Compound & Space group & Case & Method & Remark & Result \\
\hline
HgPb4S3Se2 & I4/mmm & - & r²SCAN & - & electron effective mass 0.26 m_0 \\
trigonal NbWMn4 & #164 & +3% (0001) biaxial strain & vdW-DF-C09 & doubtful: the average over energy may be far from the value at the Fermi level itself, and can even change the other way & DOS within ~0.4 eV of E$_{F}$ 1.460 states/eV per atom \\
SnS$_{2}$ & - & free-standing 2D crystal, biaxially strained in plane by +1% & LDA & - & electron affinity χ 5.47 eV \\
Ti$_{2}$WP$_{2}$ & P4/mbm & - & HSE & - & volume per atom 13.9 A^3/atom \\
CsRb$_{2}$PO$_{4}$ & I-42m & - & vdW-DF-cx & - & electron effective mass 0.44 m_0 \\
Pt$_{5}$PbP & P4/mmm & under biaxial strain of -1.2% in the (110) plane & rev-vdW-DF2 & - & computed band gap E$_{g}$ 0.00 eV \\
Ga$_{3}$Al$_{4}$P$_{6}$As & R3m & under biaxial strain of +2.4% in the (0001) plane & evGW0@PBEsol & - & computed band gap E$_{g}$ 1.84 eV \\
K$_{2}$LiMnH$_{6}$ & P-3m1 & - & GGA-PBEsol & - & net spin moment 0.20 μB/atom \\